At the SevenNet-l3i5 (machine-learned potential) level, a Mn-for-Ni substitution (Mn_Ni) (9-fold site) in a sheet of Ni₂TaTe₃ (substituted fraction x = 1/12) shows a substitution energy E_sub of 0.5 eV.
According to LDA, a neutral Se vacancy defect (Va_Se) in a sheet of HSe₂V (48-atom supercell) has a CBM depth below vacuum of 5.0 eV.
According to PET-OMat-S (machine-learned potential), the (110) surface plane of L21 InNi₂U (6.8-Å-thick slab) has a surface formation energy of 1.2 J/m2.
At the LC-ωPBE level, Bi substituting for Mg (site 2 of 2) in MgTiSiO5 in P1 (1 in 4) (remark: doubtful) shows a calculated widest gap in the density of states around E_F of 6.328 eV.
At the PBEsol level, a Nb-for-W substitution (Nb_W) in α-CW (substituted fraction x = 1/18) shows a DOS within ~0.4 eV of E_F of 0.208 states/eV per atom.
According to HSE06, the neutral Ag self-interstitial (Agᵢ) in Ag₃SSe₃Ta in R3m (32-atom supercell) has a calculated widest gap in the density of states around E_F of 1.969 eV and a calculated energy separation between the highest filled and lowest empty states of 0.000 eV.
According to WC, SrPb3O4 in Pm-3m has a K_0 of 96 GPa.
According to r²SCAN+SOC, Sn substituting for Bi in Ba2BiNbO6 in C2/m (1 in 4) has a substitution energy E_sub of -0.5 eV.
At the HSE06 level, the (11-20) surface of SrSn2Te3 in P-3m1 (9.0 Å film) shows a surface formation energy of 0.3 J/m2.
According to PET-OMat-S (machine-learned potential), a N-for-P substitution (N_P) (site 3 of 5) in Al₂As₃In₆P₅ in P1 (substituted fraction x = 1/10) has a substitution energy E_sub of 1.1 eV.
According to r2SCAN, a B-for-C substitution (B_C) (next to 6 V) in C₄V₃Zr in R-3m (substituted fraction x = 1/16) has a lattice parameter along the a axis of 3.054 Å, a c-axis lattice parameter of 29.53 Å, an average distance from the dopant site to its 6 nearest neighbors of 2.172 Å and a change in average atomic volume of 0.642 %.
According to r2SCAN, the (110) surface plane of CoGe₂Ir in P4/mmm (8.2-Å-thick slab) has a DOS within ~0.2 eV of E_F of 0.398 states/eV per atom, an electron spin polarization in an energy window around E_F of -12.40 % and a largest local spin magnetic moment μ_spin of 1.228 μ_B.